amorphous SiO$_{2}$ dried to 1.4 free OH per nm², with strained Si atoms exposed, reaction [C2H6N]* + Ru(tmm)(CO)3 → [C2H6N]Ru(tmm)(CO)2* + CO (Ru(tmm)(CO)3 = tricarbonyl(trimethylenemethane)ruthenium) at a full inhibitor layer of (dimethylamino)trimethylsilane (bound by SiMe3(NMe2) → SiC3H9* + C2H6N*; 0.7 per nm²), at a gas pressure of 10 Pa, in a 1.45 nm² simulation cell by transition-state theory on HSE06-D3(BJ)//r2SCAN+rVV10 (remark: not checked against measurements; an unconfirmed saddle; one patch of a glass that a learned potential made; the slab has a lower form; with estimated vibrations) => lg(r$_{net}$ / s⁻¹) per site, competing pathways excluded, T = 150 °C -19.4, lg(r$_{net}$ / s⁻¹) per site, competing pathways excluded, T = 250 °C -15.9, lg(r$_{net}$ / s⁻¹) per site, competing pathways excluded, T = 350 °C -13.5
amorphous HfO2 with 6.7 OH per nm², reaction O-H* + Hf(NMe2)4 → O-Hf(NMe2)3* + HNMe2 (Hf(NMe2)4 = tetrakis(dimethylamido)hafnium) at a full inhibitor layer of isopropanol (bound by iPrOH + OH* → C3H7O* + H2O; 5.0 per nm²), 1.19 nm² cell, gas at 10 Pa by transition-state theory on optB88-vdW//r2SCAN+rVV10 (remark: not checked against measurements; from a constrained structure, not a true saddle; one patch of a glass that a learned potential made; the final products' energy is unknown; with estimated vibrations) => lg(r$_{net}$ / s⁻¹) per site, competing pathways excluded, T = 150 °C -47.0, lg(r$_{net}$ / s⁻¹) per site, competing pathways excluded, T = 250 °C -39.0, lg(r$_{net}$ / s⁻¹) per site, competing pathways excluded, T = 350 °C -33.6
hydroxylated wurtzite ZnO(0001), with 5.6 bridging OH per nm², reaction O-H* + HfCp(NMe2)3 → O-Hf(C5H5)(NMe2)2* + HNMe2 (HfCp(NMe2)3 = (cyclopentadienyl)tris(dimethylamido)hafnium), 1.08 nm² cell, gas at 10 Pa by transition-state theory on HSE06-D3(BJ)//r2SCAN+rVV10 (remark: r2SCAN+rVV10 missed its lab check on sticking probabilities; a lower path may exist; a lower, reacted state exists; includes a rearrangement of the surface; other bonds change too; the adsorbed molecule has a nearly broken bond; the polar slab has an unscreened field) => lg(r$_{net}$ / s⁻¹) per site, competing pathways excluded, T = 150 °C 4.1, lg(r$_{net}$ / s⁻¹) per site, competing pathways excluded, T = 250 °C 4.1, lg(r$_{net}$ / s⁻¹) per site, competing pathways excluded, T = 350 °C 4.0, lg(r$_{net}$ / s⁻¹) per site, competing pathways excluded, T = 450 °C 4.0
bare Mo(110), reaction C4H11OSi* → CH3* + C3H8OSi* at a full inhibitor layer of methoxytrimethylsilane (bound by SiMe3(OMe) → SiC4H11O* + ½ H2; 2.6 per nm²), 1.54 nm² cell by transition-state theory on optB88-vdW//r2SCAN+rVV10 (remark: r2SCAN+rVV10 missed its lab check on layers' densities and losses; a higher saddle may lie on the way; faster ways of decomposing weren't searched; other bonds change too; the product can fall back, so it assumes a further step that takes 1 s; the products may lie far above their lowest places; with estimated vibrations) => lg(r$_{net}$ / s⁻¹) per site, competing pathways excluded, T = 150 °C -2.8, lg(r$_{net}$ / s⁻¹) per site, competing pathways excluded, T = 250 °C -2.4, lg(r$_{net}$ / s⁻¹) per site, competing pathways excluded, T = 350 °C -2.1, lg(r$_{net}$ / s⁻¹) per site, competing pathways excluded, T = 450 °C -1.9
amorphous-like RuO$_{2}$ layer on Ru(0001) with 3.8 surface OH per nm² (modelling Ru's native oxide), reaction C4H9S* → C4H8 + S* + H* at a full inhibitor layer of butanethiol (bound by BuSH + OH* → C4H9S* + H2O; 3.8 per nm²), 1.57 nm² surface unit cell by transition-state theory on r2SCAN+rVV10 (remark: this method missed its lab check on layers' densities and losses; its electronic state is in doubt; one patch of a glass that a learned potential made; the loss may only thin the layer) => lg(r$_{net}$ / s⁻¹) per site, competing pathways excluded, T = 150 °C -4.0, lg(r$_{net}$ / s⁻¹) per site, competing pathways excluded, T = 250 °C -0.7, lg(r$_{net}$ / s⁻¹) per site, competing pathways excluded, T = 350 °C 1.5, lg(r$_{net}$ / s⁻¹) per site, competing pathways excluded, T = 450 °C 3.2
bare W-terminated (0001) surface of WC, reaction MoO2Cl2 → MoOCl2* + O* at a full inhibitor layer of aniline (bound by aniline → C6H6N* + ½ H2; 3.4 per nm²), at a gas pressure of 10 Pa, in a 0.88 nm² simulation cell by transition-state theory on r2SCAN+rVV10 (remark: not checked against measurements; from a constrained structure, not a true saddle; the layer has a lower form; the product can fall back, so it assumes a further step that takes 1 s; the top may be a constrained point on the way into the layer; with estimated vibrations) => lg(r$_{net}$ / s⁻¹) per site, competing pathways excluded, T = 250 °C 4.2
clean TiN(100) surface, reaction MoO2Cl2 → MoO2Cl* + Cl* at a full inhibitor layer of iodoethane (bound by EtI → C2H5* + I*; 1.7 per nm²), less one molecule per cell,, at a gas pressure of 10 Pa, in a 1.78 nm² simulation cell by transition-state theory on rev-vdW-DF2//r2SCAN+rVV10 (remark: not checked against measurements; an unconfirmed saddle; its electronic state is in doubt; the product can fall back, so it assumes a further step that takes 1 s; with estimated vibrations) => lg(r$_{net}$ / s⁻¹) per site, competing pathways excluded, T = 250 °C -9.0, lg(r$_{net}$ / s⁻¹) per site, competing pathways excluded, T = 400 °C -6.7, lg(r$_{net}$ / s⁻¹) per site, competing pathways excluded, T = 550 °C -5.3
amorphous WO$_{3}$ with 4.1 × 10¹⁴ OH/cm² (model of W native oxide), reaction O-H* + MoO2Cl2 → O-MoO2Cl* + HCl at a full inhibitor layer of butylphosphonic acid (bound by BuPO3H2 + OH* → PC4H10O3* + H2O; 1.4 per nm²), less one molecule per cell,, at a gas pressure of 10 Pa, in a 1.46 nm² simulation cell by transition-state theory on ωB97M-V//r2SCAN+rVV10 (remark: not checked against measurements; a lower path may exist; from a constrained structure, not a true saddle; one patch of a glass that a learned potential made; the constraint may raise the top; with estimated vibrations) => lg(r$_{net}$ / s⁻¹) per site, competing pathways excluded, T = 250 °C -0.8, lg(r$_{net}$ / s⁻¹) per site, competing pathways excluded, T = 400 °C -0.8, lg(r$_{net}$ / s⁻¹) per site, competing pathways excluded, T = 550 °C -0.8
amorphous Si3N4 with 4.3 NH2 and 4.3 NH per nm², reaction N-H* + Ir(MeCp)(chd) → N-Ir(chd)* + MeCpH (Ir(MeCp)(chd) = (1,3-cyclohexadiene)(methylcyclopentadienyl)iridium), 1.16 nm² cell, gas at 10 Pa by transition-state theory on rev-vdW-DF2//r2SCAN+rVV10 (remark: this method missed its lab check on sticking probabilities; a higher saddle may lie on the way; includes a surface proton's move; its edge-sharing tetrahedra may be unusually reactive; one patch of a glass that a learned potential made; the slab has a lower form) => lg(r$_{net}$ / s⁻¹) per site, competing pathways excluded, T = 150 °C -13.0, lg(r$_{net}$ / s⁻¹) per site, competing pathways excluded, T = 250 °C -11.0, lg(r$_{net}$ / s⁻¹) per site, competing pathways excluded, T = 350 °C -9.6, lg(r$_{net}$ / s⁻¹) per site, competing pathways excluded, T = 450 °C -8.5
bare W(110), reaction [C4H9S]* + MoO2Cl2 → Cl* + [C4H9S]MoO2Cl* at a full inhibitor layer of butanethiol (bound by BuSH → C4H9S* + ½ H2; 6.1 per nm²), 1.48 nm² cell, gas at 10 Pa by transition-state theory on optB88-vdW//r2SCAN+rVV10 (remark: not checked against measurements; from a constrained structure, not a true saddle; the adsorbed precursor is ionized, so this holds only at about one per cell; the top may be a constrained point on the way into the layer; with estimated vibrations) => lg(r$_{net}$ / s⁻¹) per site, competing pathways excluded, T = 250 °C -19.1, lg(r$_{net}$ / s⁻¹) per site, competing pathways excluded, T = 400 °C -15.0, lg(r$_{net}$ / s⁻¹) per site, competing pathways excluded, T = 550 °C -12.3
bare (111) face of copper, reaction Ru(chd)(CO)3 → Ru(chd)(CO)2* + CO* (Ru(chd)(CO)3 = tricarbonyl(1,3-cyclohexadiene)ruthenium) at a full inhibitor layer of 3-hexyne (bound by hexyne → C6H9* + ½ H2; 2.7 per nm²), less one molecule per cell,, at a gas pressure of 10 Pa, in a 1.48 nm² simulation cell by transition-state theory on optB88-vdW//r2SCAN+rVV10 (remark: not checked against measurements; the inhibitors move aside, over an unknown barrier; the product can fall back, so it assumes a further step that takes 1 s; with estimated vibrations) => lg(r$_{net}$ / s⁻¹) per site, competing pathways excluded, T = 150 °C -3.5, lg(r$_{net}$ / s⁻¹) per site, competing pathways excluded, T = 250 °C -5.6, lg(r$_{net}$ / s⁻¹) per site, competing pathways excluded, T = 350 °C -7.0
GaN(0001) with three OH and one H$_{2}$O per four surface Ga atoms, reaction O-H* + HfCl4 → O-HfCl3* + HCl, at a gas pressure of 10 Pa, in a 1.05 nm² simulation cell by transition-state theory on optB88-vdW//r2SCAN+rVV10 (remark: r2SCAN+rVV10 missed its lab check on sticking probabilities; a lower path may exist; includes a surface proton's move; other bonds change too; the polar slab has an unscreened field; the slab has a lower form) => lg(r$_{net}$ / s⁻¹) per site, competing pathways excluded, T = 150 °C 4.2, lg(r$_{net}$ / s⁻¹) per site, competing pathways excluded, T = 250 °C 4.1, lg(r$_{net}$ / s⁻¹) per site, competing pathways excluded, T = 350 °C 4.1, lg(r$_{net}$ / s⁻¹) per site, competing pathways excluded, T = 450 °C 4.0
Ru(0001), with a quarter layer of O in hcp hollows (2×2), reaction Hf(NMe2)4 → C8H23HfN4* + H* (by C-H scission, on the surface's metal atoms; Hf(NMe2)4 = tetrakis(dimethylamido)hafnium) at a full inhibitor layer of (dimethylamino)trimethylsilane (bound by SiMe3(NMe2) → SiC3H9* + C2H6N*; 1.1 per nm²), 1.76 nm² cell, gas at 10 Pa by transition-state theory on rev-vdW-DF2//r2SCAN+rVV10 (remark: not checked against measurements; assumes that the H is carried off; the inhibitors move aside, over an unknown barrier; with estimated vibrations) => lg(r$_{net}$ / s⁻¹) per site, competing pathways excluded, T = 150 °C -7.5, lg(r$_{net}$ / s⁻¹) per site, competing pathways excluded, T = 250 °C -7.1, lg(r$_{net}$ / s⁻¹) per site, competing pathways excluded, T = 350 °C -6.9
amorphous Al$_{2}$O$_{3}$ surface with an OH density of 7.2 nm⁻², reaction C4H10O3P* + H2O → BuPO3H2 + OH* at a full inhibitor layer of butylphosphonic acid (bound by BuPO3H2 + OH* → PC4H10O3* + H2O; 5.4 per nm²), at a gas pressure of 10 Pa, in a 1.11 nm² simulation cell by transition-state theory on rev-vdW-DF2//r2SCAN+rVV10 (remark: r2SCAN+rVV10 missed its lab check on layers' densities and losses; an upper limit; one patch of a glass that a learned potential made; other bonds change too; the loss may only thin the layer; the reference surface relaxed to a lower form; the slab has a lower form) => lg(r$_{net}$ / s⁻¹) per site, competing pathways excluded, T = 150 °C -7.2, lg(r$_{net}$ / s⁻¹) per site, competing pathways excluded, T = 250 °C -5.5, lg(r$_{net}$ / s⁻¹) per site, competing pathways excluded, T = 350 °C -4.6, lg(r$_{net}$ / s⁻¹) per site, competing pathways excluded, T = 450 °C -4.0
clean Si$_{0.5}$Ge$_{0.5}$(100)-p(2×2) with buckled dimers, reaction Si3H8 → Si2H5* + SiH3*, at a gas pressure of 10 Pa, in a 1.22 nm² simulation cell by transition-state theory on r2SCAN+rVV10 (remark: this method missed its lab check on sticking probabilities; a lower path may exist; one random arrangement of the alloy; with estimated vibrations) => lg(r$_{net}$ / s⁻¹) per site, competing pathways excluded, T = 150 °C 1.6, lg(r$_{net}$ / s⁻¹) per site, competing pathways excluded, T = 250 °C 1.1, lg(r$_{net}$ / s⁻¹) per site, competing pathways excluded, T = 350 °C 0.7, lg(r$_{net}$ / s⁻¹) per site, competing pathways excluded, T = 450 °C 0.5
bare TiSi$_{2}$(001) in the C54 phase, reaction C4H10O3P* + H2 → BuPO3H2 + H* at a full inhibitor layer of butylphosphonic acid (bound by BuPO3H2 → PC4H10O3* + H*; 3.8 per nm²), at a gas pressure of 10 Pa, in a 1.57 nm² simulation cell by transition-state theory on r2SCAN+rVV10 (remark: this method missed its lab check on layers' densities and losses; a higher saddle may lie on the way; may be too slow, as its settled product isn't used; the loss may only thin the layer; the slab has a lower form) => lg(r$_{net}$ / s⁻¹) per site, competing pathways excluded, T = 150 °C -34.5, lg(r$_{net}$ / s⁻¹) per site, competing pathways excluded, T = 250 °C -25.9, lg(r$_{net}$ / s⁻¹) per site, competing pathways excluded, T = 350 °C -20.0, lg(r$_{net}$ / s⁻¹) per site, competing pathways excluded, T = 450 °C -15.8
bare (111) face of platinum, reaction Ru(cymene)(chd) → Ru(chd)* + cymene* (Ru(cymene)(chd) = (1,3-cyclohexadiene)(p-cymene)ruthenium), at a gas pressure of 10 Pa, in a 1.07 nm² simulation cell by transition-state theory on optB88-vdW//r2SCAN+rVV10 (remark: r2SCAN+rVV10 missed its lab check on sticking probabilities; crowded by its periodic images; from a constrained structure, not a true saddle; its electronic state is in doubt; the adsorbed molecule has a nearly broken bond; the product can fall back, so it assumes a further step that takes 1 s; with estimated vibrations) => lg(r$_{net}$ / s⁻¹) per site, competing pathways excluded, T = 150 °C 1.3, lg(r$_{net}$ / s⁻¹) per site, competing pathways excluded, T = 250 °C 1.2, lg(r$_{net}$ / s⁻¹) per site, competing pathways excluded, T = 350 °C 1.1, lg(r$_{net}$ / s⁻¹) per site, competing pathways excluded, T = 450 °C 1.0
Ge(100)-(2×1):H with one H per dimer atom, reaction Ru(EtCp)2 → Ru(EtCp)* + EtCp* (with further changes of bonds; Ru(EtCp)2 = bis(ethylcyclopentadienyl)ruthenium), at a gas pressure of 10 Pa, in a 1.28 nm² simulation cell by transition-state theory on HSE06-D3(BJ)//r2SCAN+rVV10 (remark: r2SCAN+rVV10 missed its lab check on sticking probabilities; a lower path may exist; other bonds change too; with estimated vibrations) => lg(r$_{net}$ / s⁻¹) per site, competing pathways excluded, T = 150 °C -30.8, lg(r$_{net}$ / s⁻¹) per site, competing pathways excluded, T = 250 °C -24.8, lg(r$_{net}$ / s⁻¹) per site, competing pathways excluded, T = 350 °C -20.8, lg(r$_{net}$ / s⁻¹) per site, competing pathways excluded, T = 450 °C -17.8
amorphous MoO3 with 4.1 OH per nm² (a model of molybdenum's native oxide), reaction Ru(EtCp)2 → C14H17Ru* + H* (by C-H scission; Ru(EtCp)2 = bis(ethylcyclopentadienyl)ruthenium) at a full inhibitor layer of acetic acid (bound by AcOH + OH* → C2H3O2* + H2O; 4.1 per nm²), 1.46 nm² cell, gas at 10 Pa by transition-state theory on rev-vdW-DF2//r2SCAN+rVV10 (remark: not checked against measurements; a structure isn't fully relaxed; its electronic state is in doubt; one patch of a glass that a learned potential made; other bonds change too; the product can fall back, so it assumes a further step that takes 1 s; the reference layer relaxed to a lower form; with estimated vibrations) => lg(r$_{net}$ / s⁻¹) per site, competing pathways excluded, T = 150 °C -14.6, lg(r$_{net}$ / s⁻¹) per site, competing pathways excluded, T = 250 °C -14.5, lg(r$_{net}$ / s⁻¹) per site, competing pathways excluded, T = 350 °C -14.3
bare (0001) face of cobalt, reaction [C4H9S]* + CoCp2 → C5H5* + [C4H9S]Co(C5H5) (CoCp2 = bis(cyclopentadienyl)cobalt) at a full inhibitor layer of butanethiol (bound by BuSH → C4H9S* + ½ H2; 6.1 per nm²), at a gas pressure of 10 Pa, in a 1.47 nm² simulation cell by transition-state theory on r2SCAN+rVV10 (remark: not checked against measurements; a structure isn't fully relaxed; an inhibitor lifts off the surface, over an unknown barrier; from a constrained structure, not a true saddle; the final products' energy is unknown; with estimated vibrations) => lg(r$_{net}$ / s⁻¹) per site, competing pathways excluded, T = 150 °C -47.0, lg(r$_{net}$ / s⁻¹) per site, competing pathways excluded, T = 250 °C -38.2, lg(r$_{net}$ / s⁻¹) per site, competing pathways excluded, T = 350 °C -32.3